Simulation summary

Sr2TaN3 [C2/c, monoclinic], native Ta interstitial by HSE06 hybrid DFT (remark: further charges may be stable) -> (5+/3+) transition level above the valence band 1.17 eV, (5+/3+) transition level below the conduction band 2.34 eV, (3+/1+) transition level above the valence band 1.95 eV, (3+/1+) transition level below the conduction band 1.56 eV, (1+/0) donor level above the valence band 2.43 eV, (1+/0) donor level below the conduction band 1.08 eV
Ca2P2S6 [P21/c, monoclinic], N substitutional on S, crystallographic site 4e, x/a = 0.08, y/b = 0.19, z/c = 0.93 by r2SCAN with HSE06 band edges -> free-to-bound emission linewidth at room temperature (electron capture in charge state 0) 0.56 eV